* hexagonal zinc germanium nitride (#187): PBEsol density of states within about 0.2 eV of the Fermi level 0.222 states/eV per atom, mean Fermi velocity 3.184 10⁵ m/s
* rhombohedral dibarium nitride (#166): LDA density of states within about 0.2 eV of the Fermi level 0.667 states/eV per atom, mean Fermi velocity 2.751 10⁵ m/s